Computed values

Formula; Symmetry; Functional; Atomic volume [Å³ per atom]
Cd4Sn3GeAs8; I-4m2, no. 119; r²SCAN; 27.6
MgLi2SiS4; I-42m, no. 121; optB88-vdW; 20.4